According to DFT-HSE06, a (100) slab of tetragonal HfBa2Se4 [I4/mmm, #139] (10.2 Å film) has an E_vac − E_CBM of 3.0 eV.

According to mBEEF, a (10-11) slab of hexagonal Cd2Th [P6/mmm, #191] (8.0 Å film) has a density of states within about 0.2 eV of the Fermi energy of 0.870 states/eV per atom.

At the DFT-PBEsol level, monoclinic In5Al3Pd2Ce [Cm, #8] shows a heat of formation of -0.4 eV per atom.

At the r²SCAN+SOC level, orthorhombic AlRhHf [Pnma, #62] shows a density of states within about 0.4 eV of the Fermi energy of 0.462 states/eV per atom.

At the r²SCAN+SOC level, hexagonal Sc2Se [P6_3/mmc, #194] (remark: doubtful: it includes the strain energy of another functional's geometry) shows a heat of formation of -1.1 eV per atom.

According to PBEsol+DMFT, a (010) slab of orthorhombic NiVGe [Pnma, #62] (5.4 Å film) has a maximum dynamically screened moment of a d shell in the paramagnetic state of 2.598 μ_B and a max. instantaneous d moment of 3.016 μ_B.

At the DFT (LDA) level, Sb substituting for Au in Pd2AuSe3 [P-3m1] (1 in 6) (remark: doubtful: it includes the strain energy of another functional's geometry) shows a substitution energy of -1.2 eV.

According to optB88-vdW, AlB2-type TaB2 [P6/mmm] has a density of states within about 0.4 eV of the Fermi energy of 0.326 states/eV per atom.

At the TM level, Ga at the B position in tetragonal Ir2BaBP [I4mm, #107] (1 in 5) (remark: doubtful: it includes the strain energy of another functional's geometry) shows a substitution energy of -0.2 eV.

At the HISS level, a neutral O vacancy defect (site 1 of 3) in monoclinic Cr2GaKO8 [C2/m, #12] (36-atom cell) (remark: doubtful) shows a theoretical largest eigenvalue gap in the neighborhood of the Fermi level of 2.838 eV.

At the optB88-vdW level, Al at the Zn position (site 1 of 2) in orthorhombic Zn3Ca2 [Immm, #71] (4.76% Al) shows a density of states within about 0.4 eV of the Fermi energy of 0.560 states/eV per atom.

According to DFT-HSE06, a (100)-oriented film of ZrBaN2 (about 10 Å thick) has a theoretical lowest direct band-gap energy E_dir of 1.965 eV.